Calculated properties

When AuLiBrI [P3m1] is calculated with PET-MAD-S 1.6+D3(BJ) (machine-learned potential), the lowest zone-centre optic mode frequency (negative when imaginary) is -36.87 1/cm.

When ZrHfN$_2$ [P4/nmm] is calculated with PET-MAD-S 1.6 (machine-learned potential), the lowest zone-centre optic mode frequency (negative when imaginary) is 92.16 1/cm.

We ran MACE-MPA-0 (machine-learned potential) on Zn8S5Se3 [P3m1] and found that its lowest zone-centre optic mode frequency (negative when imaginary) is 27.93 1/cm.

When Mg$_4$SeTe$_3$ [P3m1] (biaxial ε$_∥$ = +0.5%, (0001) plane) is calculated with PBE, the lowest zone-centre optic mode frequency (negative when imaginary) is 31.75 1/cm, the average ε$_∞$ is 5.336 and the zero-frequency electronic refractive index (directional average) is 2.310.

We ran MACE-MPA-0 (machine-learned potential) on Zn$_2$CdMg$_2$S$_5$ [Imm2] and found that its lowest zone-centre optic mode frequency (negative when imaginary) is 47.10 1/cm.

We ran PBEsol on a sheet of CdF2 and found that its lowest zone-centre optic mode frequency (negative when imaginary) is 243.3 1/cm.

When Cs$_6$S$_2$ICl [P$\bar{6}$m2] is calculated with SevenNet-l3i5 (machine-learned potential), the lowest zone-centre optic mode frequency (negative when imaginary) is -32.91 1/cm.

We ran PBE+D3(BJ) on HfPtS2Se2 [P2/m] and found that its lowest zone-centre optic mode frequency (negative when imaginary) is -89.20 1/cm.

When InGaP2 [R3m] (on the lattice of InGaAs2) is calculated with PBE+D3(BJ), the lowest zone-centre optic mode frequency (negative when imaginary) is 69.56 1/cm.

When Al$_4$P$_2$BiSb [Pmm2] (+2.4% [010] uniaxial strain, lateral dimensions fixed) is calculated with PBEsol, the lowest zone-centre optic mode frequency (negative when imaginary) is 45.01 1/cm.

When Si$_3$C$_2$Ge [P6$_3$mc] is calculated with PET-OMat-S (machine-learned potential), the lowest zone-centre optic mode frequency (negative when imaginary) is 51.96 1/cm.

We ran GFN1-xTB (tight binding) on Ge$_3$Si [P6$_3$mc] (shear strain of +3% between the [0001] and [1$\bar{1}$00] directions) and found that its lowest zone-centre optic mode frequency (negative when imaginary) is 43.66 1/cm.

When PbLi$_2$TeO$_6$ [R3] is calculated with PBE, the lowest zone-centre optic mode frequency (negative when imaginary) is 137.1 1/cm.

When A15 IrTi$_3$ [Pm$\bar{3}$n] (uniaxial strain ε = -2.4% along [111]) is calculated with r2SCAN, the lowest zone-centre optic mode frequency (negative when imaginary) is 113.3 1/cm.

When CaSe$_2$ [I4/mmm] (uniaxial strain ε = +1% along [001]) is calculated with PBEsol+D3, the lowest zone-centre optic mode frequency (negative when imaginary) is -25.78 1/cm.

We ran non-SCC DFTB (tight binding) on SiO2 [Fd-3m] (+2.4% uniaxial strain along [111]) and found that its lowest zone-centre optic mode frequency (negative when imaginary) is -105.9 1/cm.

When BeTeO$_4$ [I$\bar{4}$] (shear strain of +5.4% between the [100] and [001] directions) is calculated with PBEsol, the lowest zone-centre optic mode frequency (negative when imaginary) is 149.4 1/cm, the average ε$_∞$ is 3.134 and the zero-frequency electronic refractive index (directional average) is 1.770.

We ran PBE on Hg$_2$CdTe$_3$ [C2] (+3% [100] uniaxial strain, lateral dimensions fixed) and found that its lowest zone-centre optic mode frequency (negative when imaginary) is 17.85 1/cm.

When B8 aluminum arsenide is calculated with BLYP, the lowest zone-centre optic mode frequency (negative when imaginary) is 66.43 1/cm.

We ran PBEsol on Ni7Ru [Fm-3m] and found that its lowest zone-centre optic mode frequency (negative when imaginary) is 127.7 1/cm.

When tetra-auricupride (CuAu) (biaxial ε$_∥$ = -1%, (001) plane) is calculated with PET-OMat-S (machine-learned potential), the lowest zone-centre optic mode frequency (negative when imaginary) is 142.6 1/cm.

We ran r2SCAN on SiGe [P2$_1$/m] and found that its lowest zone-centre optic mode frequency (negative when imaginary) is 89.54 1/cm.

When InScY$_2$N$_4$ [C2/m] (biaxial ε$_∥$ = -1%, (100) plane) is calculated with PBE, the lowest zone-centre optic mode frequency (negative when imaginary) is 107.8 1/cm, the average ε$_∞$ is 9.379 and the zero-frequency electronic refractive index (directional average) is 3.062.

We ran PET-MAD-S 1.6 (machine-learned potential) on LiHV$_2$O$_6$ [R3] and found that its lowest zone-centre optic mode frequency (negative when imaginary) is -1504 1/cm.